DFT results

[hybrid DFT (HSE06)] interstitial H near the interface of SiO2 on the polar faces of Al0.25Ga0.75N, 2.6 Å into the Al0.25Ga0.75N from interface 2, the N face, (000-1), of Al0.25Ga0.75N against SiO2, bonded to 1 N at charge +1, bonded to 3 Al at charge -1 (remark: one site in one model; its depth differs with its charge; this method missed its lab check): +1/-1 trap level above the Al0.25Ga0.75N valence band edge = 3.12 eV, CTL (+1/-1) depth below the Al0.25Ga0.75N CBM = 0.60 eV, (+1/-1) charge transition level above the VBM of amorphous SiO2 = 4.03 eV, trap depth below the conduction band of amorphous SiO2, +1/-1 transition = 3.44 eV
[DFT (r2SCAN)] an N dangling bond (backed by two Si and one Ga) with Se in place of the N near the interface of Si3N4 on the polar faces of Al0.25Ga0.75N, 1.3 Å into the amorphous Si3N4 from interface 1, the metal face, (0001), of Al0.25Ga0.75N against Si3N4 (remark: one site in one model; one charge is only metastable; the glass itself may hold the carrier; the same calculation in HSE06 missed its lab check): +1/0 trap level above the Al0.25Ga0.75N valence band edge = 0.73 eV